First-principles data

r2SCAN gives Sr2EuNbO6 [P21/c] an absolute value of eQV_zz/h at the niobium nucleus of 13.8 MHz and a highest ν_NQR(Nb) of 2.14 MHz. r2SCAN gives Ca2TiIr3 [P6_3/mmc, no. 194] a theoretical band gap in the presence of spin-orbit coupling of 0.00 eV.